DFT results

According to DFT (r2SCAN), Sn₄C₉Si₃ [P3m1, #156] has an electronic DOS in a window of about ±0.4 eV centered on the Fermi energy of 0.093 states/eV per atom.
According to DFT (PBEsol), IrAl₂ [P4/mmm, #123] ((001) in-plane biaxial strain of +3%) has an electronic DOS in a window of about ±0.2 eV centered on the Fermi energy of 0.332 states/eV per atom and a ⟨vF⟩ of 8.118 10⁵ m/s.
According to optB88-vdW, Cd₂AsI [R3m, #160] has a formation energy from the elements of -0.38 eV atom⁻¹.
According to DFT (PBEsol), Sc₃AlN₄ [Pmmm, #47] ((100) in-plane biaxial strain of +1.5%) has an energy relative to the unstrained structure of 7.023 meV atom⁻¹ and an average in-plane stress (tensile positive) of 7.247 GPa.
At the Tersoff (force field) level, Si₅C₃ [Cm, #8] ((001) in-plane biaxial strain of -1.6%) shows an energy relative to the unstrained structure of 6.107 meV atom⁻¹ and an average in-plane stress (tensile positive) of -5.101 GPa.
According to HSE06@PBE, beta-quartz SiO₂ (ε_biax = +3% in the (101̄0) plane, all other strains zero) has a calculated VBM–CBM gap of 7.09 eV. Measurements on unstrained SiO2 (phase not stated) find a band gap of 9.0 eV (300 K).
According to DFT (PBE), GaInO3 [R-3c] has a reciprocal of the direction-averaged inverse hole effective mass of 1.352 mₑ.
According to DFT (PBEsol), CoPdNi2 [Pmm2] (-1.2% biaxial strain in the (010) plane) has a cell volume per atom of 11.4 A^3/atom.
According to DFT (PBEsol), Pb₂TiSnO₆ [Pmm2, #25] ((001) in-plane biaxial strain of -1.5%) has a calculated VBM–CBM gap of 2.12 eV.
According to DFT (r2SCAN), TiSiO4 [P321] has a calculated density of 2.099 g/cm3, a mean nearest-neighbor separation of 1.694 angstrom, a lattice parameter a of 5.249 angstrom, a c lattice constant of 9.280 angstrom and an average Ti-site bond length (4 nearest neighbors) of 1.807 angstrom.
According to rSCAN, GeSi₃C₆ [Cm, #8] ((001) in-plane biaxial strain of -1%) has an electronic DOS in a window of about ±0.2 eV centered on the Fermi energy of 0.158 states/eV per atom.
According to DFT (LDA), Nb₆AlBi [Pm3̄, #200] has an electronic DOS in a window of about ±0.2 eV centered on the Fermi energy of 1.239 states/eV per atom.
At the MACE-MPA-0 (machine-learned potential) level, Co5NiSi3 [Amm2] shows a B0 of 206 GPa.
According to PET-MAD-S 1.6 (machine-learned potential), LuNbO₄ [P4̄m2, #115] (pressure: 10 GPa) has a cell volume per atom of 10.5 A^3/atom.
According to DFT (LDA), Ga₂AlB₃N₆ [Amm2, #38] has an electron effective mass m* of 0.71 mₑ.
According to DFT (r2SCAN), Ge₈Se₃Te₅ [Cm, #8] ((001) in-plane biaxial strain of +3%) has a lattice parameter a of 7.916 angstrom, a b-axis length of 4.223 angstrom, a c lattice constant of 26.17 angstrom, a calculated density of 5.535 g/cm3, a mean nearest-neighbor separation of 2.697 angstrom and a shortest Se–neighbor distance in the first coordination shell of 2.566 angstrom.
According to MACE-MPA-0 (machine-learned potential), B₃N₂P [Imm2, #44] (strained +3% in shear between [001] and [100]) (remark: without LO-TO splitting) has a highest optical phonon frequency at Γ of 688 cm-1.
At the SevenNet-l3i5+D3(BJ) (machine-learned potential) level, Sc2YAlO6 [P-6m2] shows a formation energy from the elements of -3.27 eV atom⁻¹.
At the MACE-MPA-0 (machine-learned potential) level, InGa₄N₄Sb [R3m, #160] shows a formation energy from the elements of -0.17 eV atom⁻¹.
According to DFT (r2SCAN), TaVO5 [P21/m] (at 3 GPa) has a calculated VBM–CBM gap of 1.86 eV.
At the DFT (PBE) level, TaVS₅ [C2/m, #12] shows a formation energy from the elements of -0.56 eV atom⁻¹.
At the DFT (PBE) level, TiSi [Cmmm, #65] shows an electronic DOS in a window of about ±0.2 eV centered on the Fermi energy of 0.594 states/eV per atom and a ⟨vF⟩ of 4.473 10⁵ m/s.
According to PBE+U, Sr₃CrMn₂O₉ [R3m, #160] has a largest on-site spin moment of 3.010 Bohr magnetons.
According to PET-OMAD-S (machine-learned potential), TiW [Cmmm, #65] ((010) in-plane biaxial strain of +3%) has an energy relative to the unstrained structure of 15.87 meV atom⁻¹ and an average in-plane stress (tensile positive) of 5.142 GPa.